DFT results

Within RPBE, FeCo$_{6}$Ga$_{3}$ (10-2) (space group P2$_{1}$/m, No. 11) (remark: on (10−2), C next to Fe, O to Co, Fe and Ga) is found to have a RPBE dissociative adsorption energy of CO$_{2}$ (adjacent fragments) of 0.01 eV.
Within r²SCAN+rVV10, Co2PtNb4Se12 (space group C2/m) is found to have an interlayer sliding barrier of 3.48 meV/Å^2 and a sliding barrier ΔE$_{slide}$ (larger value if there are two inequivalent gaps) of 3.48 meV/Å^2.
A neutral Mg vacancy defect (Vac$_\text{Mg}$) in Li$_{3}$Mg$_{5}$PbBi$_{3}$ (space group R3m, No. 160) (Mg-rich) was studied in DFT-r2SCAN, where its defect formation enthalpy ΔH$_{f}$ equals 1.07 eV.
cubic SrMoO3 (space group Pm-3m) was studied in DFT-r2SCAN, where its maximum magnetic moment on an individual atom equals 0.78 Bohr magnetons, its magnetization equals 0.00 T, its spin polarization ratio at the Fermi energy (absolute value) equals 0.00 % and its energy gain of the FM state over the most stable alternative spin configuration equals -95.6 meV per magnetic atom.
Within DFT-r2SCAN, spinel Er$_{2}$MgSe$_{4}$ (100) (remark: on (100), next to Er, Mg and Se) is found to have an E$_{ads}$(dissociated H$_{2}$, adjacent fragments, r2SCAN) of 0.03 eV.
Co$_{7}$Al$_{3}$ (space group C2/m, No. 12) was studied in DFT-r2SCAN, where its volume equals 11.4 Å^3/atom.
Within DFT-HSE06, CaSc$_{2}$Te$_{4}$ (space group R-3m, No. 166) is found to have a computed VBM–CBM gap of 1.57 eV.
Within DFT-r2SCAN, the (11-22) surface of BaSi2 (space group P6/mmm) is found to have an electron work function of 3.04 eV.
In$_{2}$GeSe (110) (space group I-42d, No. 122) was studied in DFT-r2SCAN (remark: on (110), C next to In, H to In and Se), where its E$_{a}$(CH$_{4}$* dissociation, r2SCAN) equals 2.04 eV, its dissociative adsorption barrier of gas-phase CH$_{4}$ (r2SCAN) equals 1.938 eV and its transition-state energy E$_{TS}$ for dissociative adsorption of CH$_{4}$ (r²SCAN) equals 1.94 eV.
The (0001) surface of Ta5Ge3B (space group P63/mcm) was studied in DFT-r2SCAN, where its electron work function equals 3.72 eV.
Within DFT-r2SCAN, NbPd$_{6}$Zn (space group P4/mmm, No. 123) is found to have a formation energy of -0.45 eV per atom.
Y$_{17}$Bi$_{6}$AlO$_{36}$ (001) (space group P1, No. 1) was studied in DFT-r2SCAN, where its γ$_{surf}$ equals 0.89 J/m^2.
Interstitial H (H$_\text{i}$) in LaPd$_{5}$Si$_{3}$ (space group Cmcm, No. 63) was studied in DFT-r2SCAN, where its H binding energy (one added atom) equals -0.28 eV, its relaxation volume of one H interstitial equals 3.1 Å³ and its change in total magnetic moment of the cell on adding one H atom equals 0.00 Bohr magnetons.
Mg$_{3}$FeO$_{4}$ (space group C2/m, No. 12) was studied in r²SCAN+U+rVV10, where its rigidity modulus equals 77 GPa and its modulus of elasticity in tension equals 199 GPa.
Within r²SCANh, Ti$_{3}$O(CO$_{3}$)$_{5}$ (space group P1, No. 1) is found to have a crystallographic density D$_{x}$ of 2.78 g/cm³.
Within DFT-r2SCAN, AgBiPtS$_{2}$ (010) (space group Cmc2$_{1}$, No. 36) is found to have an electron work function of 5.01 eV.